Simulation summary

La2Al3Si [Pmm2] was studied in HSE06 hybrid DFT (remark: without LO-TO splitting), where its highest zone-center phonon frequency equals 427 cm-1.
magnesium orthosilicate [P$\bar{3}$m1] (under uniaxial strain of +2.4% in the [11$\bar{2}$0] direction) was studied in vdW-DF2, where its energy relative to the unstrained cell equals 2.088 meV/atom and its uniaxial stress, positive in tension equals 2.630 GPa.